Compound, Symmetry, Functional, Calculated electronic band gap [eV]
IrAl2, "I41/amd, #141", SG4, 0.00